Computed values

the reaction TiHNF* → TiHN* + F* on N/Ti-terminated TiN(100) by rev-vdW-DF2 → Ti-F distance in the transition state (breaking bond) 3.52 Å, magnitude of the transition state's imaginary frequency (rigid slab) 145 cm-1, net Bader charge on the adsorbate in the transition state -0.99 e, zero-point correction to the forward barrier -0.02 eV